Compound  Symmetry  System  Method  Remark  Result
low-density amorphous InGaZnO₄ (5.24 g/cm³)  -  In atom (neighbours O at 2.08, 2.12, 2.16, 2.16 and 2.22 Å; nearest metal Ga at 2.89 Å; 4.59 Å from the defect) at an O vacancy (charge +1; the missing O was bonded to 1 In and 2 Zn; nearest metals Zn at 2.0 Å, In at 2.2 Å, Zn at 2.9 Å, Ga at 3.1 Å and Ga at 3.3 Å)  LAK on r2SCAN geometries  a learned potential made the glass; it may ionize in a larger cell; this form is never the stable one in HSE06  net s spin on the atom (in its PAW sphere) 0.016 electrons; net p spin on the atom (in its PAW sphere) 0.004 electrons; net d spin on the atom (in its PAW sphere) 0.000 electrons
amorphous Al₂O₃ surface with an OH density of 7.2 nm⁻²  -  reaction O-H* + MoO2Br2 → O-MoO2Br* + HBr at a full inhibitor layer of bis(dimethylamino)dimethylsilane (bound by SiMe2(NMe2)2 + H* → SiC4H12N* + C2H7N; 1.8 per nm²), in-plane cell area 1.11 nm²  r2SCAN+rVV10  not checked against measurements; an unconfirmed saddle; one patch of a glass that a learned potential made; the slab has a lower form  transition-state energy (relative to the separated reactants) -0.38 eV; activation barrier (from the adsorbed state) 0.94 eV; shift of the transition-state energy by the inhibitor (inhibited less uninhibited surface, each at its best site) 0.65 eV
a-In–Ga–Zn–O with cation ratio In:Ga:Zn = 2:2:1  -  Zn atom (bonded to 4 O at 1.88 to 2.13 Å), quenched, defect-free, sample ID 6  LAK on r2SCAN geometries  such values missed their lab check; a learned potential made the glass; the sign means little, as η is near 1  quadrupole coupling C_Q of ⁶⁷Zn 22.5 MHz
α-SnO  P4/nmm  F_O, dopant-favourable growth limit, (Δμ_F, Δμ_O) = (-3.67, -2.93) eV with respect to the elements  r2SCAN+rVV10 with HSE06 band edges + a hydrogenic model with r2SCAN's band mass  an unsure finite-size correction; not checked against measurements  formation energy with Fermi level at valence band top (charge 0) 0.54 eV
clean (0001) facet of Ru  -  dicarbonyl(cyclopentadienyl)(ethyl)ruthenium adsorbed on a full inhibitor layer of (dimethylamino)trimethylsilane (bound by SiMe3(NMe2) → SiC5H14N* + ½ H2; 1.9 per nm²), less one molecule per cell,, 1.57 nm² surface unit cell, gas-phase pressure of 10 Pa  transition-state theory on r2SCAN+rVV10  not checked against measurements; with estimated vibrations  log10 of the equilibrium fractional coverage by the intact molecule, ignoring reactions (250 °C) 0.0
fully passivated Ge(100)-2×1 with one OH on each dimer atom along one side of the row and one H on each along the other  -  gain peak (mostly the O-H stretch of hydrogen-bonded OH bonded to Ge) in the infrared difference spectrum (after less before, reacting groups only, field normal to the surface, 20 cm-1 line width) of the step O-H* + Hf(NMe2)4 → O-Hf(NMe2)3* + HNMe2, 1.3 nm² per periodic cell  r2SCAN+rVV10  not checked against measurements; this method's intensities are noisy on Si and Ge, and weak ones by twofold or more; the product may have lower forms  infrared intensity gained (per cell, as that of one line of the same height) 240 km/mol
La₂PI₂  P-3m1  r2SCAN-relaxed structure  r2SCAN+SOC + Boltzmann transport with a constant mean free path  the same calculation in r2SCAN missed its lab check; without dispersion, so weakly bound layers or chains may lie too far apart; so anisotropic that a polycrystal's value can lie far from the mean; numerically unsure, as it hardly conducts in one direction  apparent carrier density from the size of the mean Hall coefficient at 295 K 0.890 ×10²² cm⁻³
gas-phase dissociation Ta(NtBu)(OH) → Ta(NtBu) + OH  -  -  B2GP-PLYP-D3(BJ)//ωB97X-D3(BJ)  not checked against measurements  bond dissociation energy at 0 K 5.07 eV
gas-phase fragmentation of the GeO(OH)₂⁻ anion to O⁻ and neutral Ge(OH)₂  -  -  ωB97M-V//ωB97X-D3(BJ)  not checked against measurements  dissociation energy at 0 K 3.34 eV
the gas-phase ion-pair formation e⁻ + BHI2 → BHI⁺ + I⁻ + e⁻  -  -  r2SCAN-D4//ωB97X-D3(BJ)  not checked against measurements  thermochemical threshold energy at 0 K 7.90 eV
gaseous MnH⁺  -  sextet, cation of: manganese monohydride  ωB97X-D3(BJ)  -  Hirshfeld charge on the Mn atom 1.04 e; Hirshfeld charge on the H atom -0.04 e; Hirshfeld spin population on the Mn atom 5.00; Hirshfeld spin population on the H atom 0.00
C  Fd-3m  substitutional Al on the C site at the (111) intrinsic stacking fault, defect charge -1, its bulk site taken as zero  HSE06 on r2SCAN geometries (VASP)  not checked against measurements  site energy (0.3 Å from the fault's middle, in hexagonal stacking) -0.594 eV; site energy (1.8 Å from the fault's middle, in hexagonal stacking) -0.196 eV
Si  -  Cl_Si, M_tot = 1 μ_B at q = +2, M_tot = 0 μ_B at q = +1  DD-r2SCAN  the spin is unsure; may be a broken-symmetry spin state; such values missed their lab check  vertical emission energy if radiative (electron capture at charge +2) 0.99 eV; vertical photoionization energy (electron release from charge +1) 1.14 eV; vertical photoionization energy (hole release from charge +2) 0.16 eV
an adlayer of OH on Al-terminated Al3Ti(110)  -  1.4 nm² cell  r2SCAN+rVV10//rev-vdW-DF2  not checked against measurements; the surface itself rearranges; lies above a mixture of thinner and denser layers in rev-vdW-DF2  mean formation energy per adsorbate (6.4 per nm², against H2O(g) and H2(g)) -1.45 eV; mean formation energy per adsorbate (8.6 per nm², against H2O(g) and H2(g)) -1.46 eV
surface reaction CHCHCHC(ads) + O(ads) → CCHCHC(ads) + OH(ads) on Rh(111)  -  -  rev-vdW-DF2  not checked against measurements  reaction energy (each species adsorbed separately) 0.04 eV
methylated amorphous SiO2 (a model of SiOCH), with 2.8 Si-CH3 and 1.4 OH per nm²  -  TiBr4 adsorbed, 1.45 nm² cell  r2SCAN+rVV10  one patch of a glass that a learned potential made; the slab may have a lower form  shortest distance from the molecule's Ti to the surface's O 2.30 Å; elongation of the molecule's most stretched Ti-Br bond on adsorption 4 %; net Bader charge of the adsorbed molecule 0.01 e
the aqueous oxidation of the Si-H bond of SiH(SiH3)2-H (a cluster model of silicon) by H2SO5  -  3 further explicit waters, etchant at 1 mol/L, its parts already together, one-step oxidation  ωB97M-V/SMD//B3LYP-D4  this method missed its lab check  Gibbs energy of the reactant complex relative to the separated reactants (25 °C) 31.7 kJ/mol; Gibbs energy of the product complex relative to the separated reactants (25 °C) -396.2 kJ/mol
Si–C scission (cluster: Si(OH)₃-CH₃, model for: low-k OSG, etchant: H₃PO₄, solvent: water)  -  3 more waters included explicitly, 1 mol dm⁻³ etchant, proceeds dissociatively  r2SCAN-D4/SMD//B3LYP-D4  this method missed its lab check; the change with temperature is unreliable  log10 of the Eyring rate per bond in s⁻¹ (80 °C, 1 mol/L of etchant) -10.8; log10 of the Eyring rate per bond in s⁻¹ (160 °C, 1 mol/L of etchant) -8.4
β-Si3N4(0001) with 6.0 NH2 and 6.0 NH per nm²  -  band of the antisymmetric deformation of CH3 bonded to N (mixed with the antisymmetric deformation of CH3 bonded to C; scissor of CH2 bonded to C and N; 6 modes per cell) at the reacting site after the step N-H* + Hf(NEtMe)4 → N-Hf(NEtMe)3* + HNEtMe, 1.5 nm² cell  rev-vdW-DF2  not checked against measurements; the product may have lower forms  infrared intensity (per cell, field normal to the surface) 9.0 km/mol
the aqueous cleavage of the Ga-P bond of Ga(OH)2(H2O)-PH2 (a cluster model of GaP) by water  -  no further explicit waters, etchant at 1 mol/L, hydrolysis  ωB97M-V/SMD//B3LYP-D4  this method missed its lab check; includes the metal's uptake of water; the metal may hold too few waters  Gibbs energy of the reactant complex relative to the separated reactants (25 °C) 4.7 kJ/mol; Gibbs energy of the first transition state relative to the separated reactants (2 H transfers, 25 °C) 87.4 kJ/mol; Gibbs energy of the intermediate relative to the separated reactants (with the bond whole and no new group other than water on the metal, 25 °C) 18.0 kJ/mol; Gibbs energy of the product complex relative to the separated reactants (25 °C) 6.2 kJ/mol
single Co adatom on a free-standing h-BN monolayer containing a divacancy  -  -  RPBE on r2SCAN+rVV10 geometries  not checked against measurements; leaving the opening costs more  barrier to pass through the sheet from where it lands 0.26 eV
non-crystalline In-Zn oxide of metal composition In:Zn = 5:1  -  In atom (bonded to 6 O; 3.04 Å from the defect) at interstitial H (charge -1; as H on metal; nearest metals In at 1.8 Å, In at 2.6 Å, In at 2.7 Å, In at 3.0 Å and In at 3.1 Å)  r2SCAN  such values missed their lab check, which had only other elements; a learned potential made the glass; usually not the lowest form at this charge  quadrupole coupling C_Q of ¹¹⁵In -185 MHz; field-gradient asymmetry η 0.21
CuAl2  I4/mcm  F migration by the interstitial mechanism, at the highest saddle for diffusion in three dimensions, F next to 2 Al  r2SCAN  rough, from a coarse k-mesh  relaxation volume 14.4 Å³
aqueous oxidation of the Si-C bond of Si(OH)3-CH2SiH3 (a cluster model of SiC or SiCO) by H2O2 with F⁻  -  3 additional explicit water molecules, 1 M preassociated etchant, stepwise oxidation  ωB97M-V/C-PCM//B3LYP-D4  this method missed its lab check  Gibbs energy of the reactant complex relative to the separated reactants (25 °C) -0.8 kJ/mol; Gibbs energy of the intermediate relative to the separated reactants (adduct, 25 °C) 64.0 kJ/mol; Gibbs energy of the second transition state relative to the separated reactants (C-O forms, Si-C breaks, O-O breaks and H transfer, 25 °C) 154.6 kJ/mol; Gibbs energy of the product complex relative to the separated reactants (25 °C) -304.1 kJ/mol
gas-phase reaction Ir(MeCp)(chd) → Ir(chd) + MeCp  -  chd: 1,3-cyclohexadiene  a collision-limit estimate on ωB97M-V//PBE0-D3(BJ) with Lindemann falloff  not checked against measurements  log10 of an upper bound on the rate constant in s⁻¹ (300 °C, in 100 Pa of N2) -26.9
layered hexagonal (held flat) GaN with Mg on 16.7% of the cation sites and Si on 16.7% of the cation sites  -  stress-free, one quasi-random Ga32Mg8Si8N48 cell  HSE06 on r2SCAN+rVV10 geometries  this method missed its lab check  calculated band gap (counting any defect levels) 2.80 eV
hydroxylated monoclinic HfO2(-111), with 2.3 terminal OH and 2.3 bridging OH per nm²  -  MoO2Cl2 adsorbed, 1.31 nm² cell  transition-state theory on r2SCAN+rVV10  not checked against measurements  Arrhenius activation energy of molecular desorption (250 °C) 2.29 eV; log10 of the prefactor of molecular desorption in s⁻¹ (250 °C) 18.4; log10 of the rate constant of molecular desorption in s⁻¹ (150 °C) -8.9; log10 of the rate constant of molecular desorption in s⁻¹ (250 °C) -3.6; log10 of the rate constant of molecular desorption in s⁻¹ (350 °C) -0.1; log10 of the rate constant of molecular desorption in s⁻¹ (450 °C) 2.4
Ag  Fm-3m  freestanding 1.55-nm-diameter nanowire oriented along the [100] direction, 45-atom repeat unit  PBEsol on rescaled r2SCAN geometries  this method missed its lab check on elements' work functions  work function 4.31 eV
polar orthorhombic (Pca21) Hf0.5Zr0.5O2 with Yb on 18.8% of the cation sites and compensating vacancies on 4.69% of the O sites  -  stress-free, one quasi-random Hf13Zr13Yb6O61 cell, single domain, axis 1 the long one and 3 along the polarization as counted from fluorite  r2SCAN+rVV10  not checked against measurements; the polar phase is strongly distorted  piezoelectric constant d33 -1.0 pm/V; piezoelectric constant d31 1.6 pm/V; piezoelectric constant d32 -2.0 pm/V; piezoelectric constant d15 3.6 pm/V; piezoelectric constant d24 10.8 pm/V; piezoelectric constant d33,f of a clamped film (along c) -1.25 pm/V
a Ge dangling bond (backed by two Si and one Ge) near the interface of SiO2 on relaxed Si0.5Ge0.5(001)  -  0.5 Å into the Si0.5Ge0.5 from interface 2, total charge 0, reaction: Ge• + H2 → Ge-H + H  RPBE  one path at one site in one model; the released atom ends up bonded, not free; the reactants have a lower arrangement; the same calculation in HSE06 missed its lab check  energy of the initial state relative to the neutral dangling bond alone and H2 in the gas 0.99 eV
the gas-phase reaction Ti(C5Me5)(NMe2)3 → Ti(C5Me5)(NMe2)2 + NMe2  -  -  a collision-limit estimate on r2SCAN-D4//PBE0-D3(BJ)  not checked against measurements  log10 of an upper bound on the high-pressure rate constant in s⁻¹ (200 °C) -7.9; log10 of an upper bound on the high-pressure rate constant in s⁻¹ (300 °C) -3.0; log10 of an upper bound on the high-pressure rate constant in s⁻¹ (400 °C) 0.5
gaseous Al(allyl)2⁺  -  singlet, cation of: bis(allyl)aluminium  ωB97X-D3(BJ)  -  Hirshfeld charge on the Al atom 0.59 e; Hirshfeld charge on each allyl ligand 0.20 e